We ran r²SCAN+rVV10 on the band of the O-H stretch of hydrogen-bonded OH bonded to Si (the lower in wavenumber of 2 such; one mode per cell) at the reacting site after the step Hf-O-H* + GaMe3 → Hf-O-GaMe2* + CH4 (earlier: HfCl4 binds at O-H and loses Cl as HCl, then H2O replaces the grafted group's Cl with OH, releasing HCl (three times)) on α-cristobalite SiO2(101) with 4.9 single silanols per nm² (1.6 nm² cell) (remark: the product may have lower forms) and found that its average length of the bonds undergoing the stretching vibration is 0.998 Å, its longitudinal Cartesian force constant between the bonded atoms is 33.6 eV/Å² and its H···O hydrogen-bond length is 1.65 Å.